| Formula | Space group | Theory | Surface energy γ [J/m2] |
|---|---|---|---|
| (510) Ti₅N₂ surface | C2/c, monoclinic | r2SCAN | 2.3 |